Calculated properties

- LaCr3(BO3)4 [R32]: r²SCAN+U electron mass (in the ab plane) 3.1 m_e, electron mass (along c) 5.9 m_e
- orthorhombic Y7Te2 [Pnma]: r²SCAN+rVV10 log moment slope with log volume 1.35, hydrostatic bulk modulus 46.0 GPa